Within DFT-r2SCAN, SrIr2B2 (space group Fddd) is found to have a Vzz(Sr) of 6.11 ×10²¹ V/m², a Sr quadrupolar asymmetry parameter ηQ of 0.21, a Sr quadrupolar coupling constant CQ (absolute value) of 45.0 MHz, a highest Sr NQR frequency of 7.48 MHz, a Vzz(B) of 1.22 ×10²¹ V/m² and a B quadrupolar asymmetry parameter ηQ of 0.96. Y4AlGe8 (space group Pmm2) was studied in DFT-r2SCAN, where its Vzz(Al) equals 0.25 ×10²¹ V/m², its Al quadrupolar asymmetry parameter ηQ equals 0.12, its Al quadrupolar coupling constant CQ (absolute value) equals 0.869 MHz and its highest Al NQR frequency equals 0.260 MHz. Sr3Fe2PdO9 (space group P-3m1) was studied in r²SCAN+U, where its Vzz(Fe) equals 0.06 ×10²¹ V/m² and its Fe quadrupolar asymmetry parameter ηQ equals 0.00. Within DFT-r2SCAN, Sr3CaAl8 (space group P3m1) is found to have a Vzz(Ca) of 0.10 ×10²¹ V/m², a Ca quadrupolar asymmetry parameter ηQ of 0.00, a Ca quadrupolar coupling constant CQ (absolute value) of 0.100 MHz and a highest Ca NQR frequency of 0.021 MHz. AcMn2PaO8 (space group I-4) was studied in r²SCAN+U, where its Vzz(Ac) equals -15.6 ×10²¹ V/m² and its Ac quadrupolar asymmetry parameter ηQ equals 0.00. Ca2Rh4PtB4 (space group Fmmm) was studied in DFT-r2SCAN, where its Vzz(Ca) equals -3.05 ×10²¹ V/m², its Ca quadrupolar asymmetry parameter ηQ equals 0.79, its Ca quadrupolar coupling constant CQ (absolute value) equals 3.01 MHz, its highest Ca NQR frequency equals 0.602 MHz, its Vzz(B) equals 0.80 ×10²¹ V/m² and its B quadrupolar asymmetry parameter ηQ equals 0.67. Within DFT-r2SCAN, Mg3Zr2Pt2 (space group R-3m) is found to have a Vzz(Zr) of 8.89 ×10²¹ V/m², a Zr quadrupolar asymmetry parameter ηQ of 0.00, a Zr quadrupolar coupling constant CQ (absolute value) of 37.8 MHz and a highest Zr NQR frequency of 11.4 MHz. Ba8RhAu2 (space group C2/m) was studied in r²SCAN+rVV10, where its Vzz(Rh) equals 3.14 ×10²¹ V/m² and its Rh quadrupolar asymmetry parameter ηQ equals 0.08. Within r²SCAN+rVV10, BaCaInN (space group Cmcm) is found to have a Vzz(N) of -1.69 ×10²¹ V/m², a N quadrupolar asymmetry parameter ηQ of 0.90, a N quadrupolar coupling constant CQ (absolute value) of 0.834 MHz and a highest N NQR frequency of 0.812 MHz. Y3Ni4In2 (space group C2/m) was studied in DFT-r2SCAN, where its Vzz(In) equals 16.6 ×10²¹ V/m², its In quadrupolar asymmetry parameter ηQ equals 0.06, its In quadrupolar coupling constant CQ (absolute value) equals 309 MHz and its highest In NQR frequency equals 51.5 MHz. Mg2PdCuGe2 (space group Ibam) was studied in DFT-r2SCAN, where its Vzz(Mg) equals -1.05 ×10²¹ V/m², its Mg quadrupolar asymmetry parameter ηQ equals 0.09, its Mg quadrupolar coupling constant CQ (absolute value) equals 5.07 MHz, its highest Mg NQR frequency equals 1.52 MHz, its Vzz(Pd) equals -2.52 ×10²¹ V/m² and its Pd quadrupolar asymmetry parameter ηQ equals 0.24. Within r²SCAN+rVV10, C12H8CdCl2N2 (space group C2/c) is found to have a Vzz(Cl) of -6.60 ×10²¹ V/m², a Cl quadrupolar asymmetry parameter ηQ of 0.74, a Cl quadrupolar coupling constant CQ (absolute value) of 13.0 MHz and a highest Cl NQR frequency of 7.08 MHz.